Calculated properties

- KCN4HO5 (Cc): r2SCAN elastic constant C11 44.0 GPa, elastic constant C12 11.0 GPa, elastic constant C13 10.5 GPa, elastic constant C22 34.4 GPa, elastic constant C23 20.6 GPa, elastic constant C33 20.0 GPa
- Cu6Zn5Al (Cmmm): r2SCAN elastic constant C11 245 GPa, elastic constant C12 35.4 GPa, elastic constant C13 127 GPa, elastic constant C22 244 GPa, elastic constant C23 127 GPa, elastic constant C33 154 GPa
- La2RhBi4 (P-4m2): r2SCAN+rVV10 Drude plasma energy ħΩ_p 3.46 eV, vF,rms 4.05 ×10⁵ m/s, electrical resistivity times electron MFP 19.5 ×10⁻¹⁶ Ω m², ωp,min 1.10 eV, maximum Drude plasma frequency 4.16 eV, best-axis ρλ 13.7 ×10⁻¹⁶ Ω m²
- Ti2CrCo (Fm-3m): r2SCAN nearest-neighbour bond length d(Ti–Co) 2.63 Å, nearest-neighbour bond length d(Ti–Cr) 2.63 Å
- zinc metastannate (Pnma): r2SCAN Zn 3d orbital occupancy per atom 10, VBM-referenced center of mass of the occupied Zn 3d partial DOS -4.23 eV, Sn 5s orbital occupancy per atom 0.6, VBM-referenced center of mass of the occupied Sn 5s partial DOS -6.49 eV, Sn 5p orbital occupancy per atom 0.9, VBM-referenced center of mass of the occupied Sn 5p partial DOS -3.94 eV
- Cs2LiY(BH4)6 (Fm-3): r2SCAN maximum boron nuclear quadrupole resonance (NQR) frequency 0.389 MHz
- Ba6PtS5 (C2/m): r2SCAN+rVV10 elastic constant C11 78.1 GPa, elastic constant C12 25.5 GPa, elastic constant C13 34.0 GPa, elastic constant C22 78.2 GPa, elastic constant C23 34.0 GPa, elastic constant C33 69.5 GPa
- Na2ZnBr4 (Pnma): r2SCAN+rVV10 electron density-of-states effective mass 0.38 mₑ, conduction-band effective DOS at 300 K 5.9e+18 cm⁻³, gap to the next-higher conduction band 0.62 eV, hole effective mass mp* 2.7 mₑ, hole DOS effective mass 3.2 mₑ, valence band effective density of states Nv at 300 K 1.5e+20 cm⁻³
- CrMoO3 (R-3): r2SCAN+U shifted to the HSE06 gap energy at which direct absorption first reaches 1 per micrometre 2.87 eV, calculated optical absorption onset relative to Eg 0.07 eV, energy at which direct absorption first reaches 10 per micrometre 2.98 eV, α_direct at λ = 589 nm 0.00 per μm, η_max of an ideal 0.5 μm thick solar cell (direct transitions only) 6.0 %
- Ba3As4O (P21/c): r2SCAN+rVV10 smallest arsenic–arsenic separation d_min 2.43 Å, nearest-neighbour bond length d(Ba–O) 2.44 Å
- EuGa2As2O7 (R32): r2SCAN Ga 4p orbital occupancy per atom 0.8, VBM-referenced center of mass of the occupied Ga 4p partial DOS -7.34 eV, As 4s orbital occupancy per atom 1.3, VBM-referenced center of mass of the occupied As 4s partial DOS -10.40 eV, As 4p orbital occupancy per atom 1.7, VBM-referenced center of mass of the occupied As 4p partial DOS -7.23 eV
- Ru2Sn13 (P-1): r2SCAN DOS(EF) 0.39 per eV per atom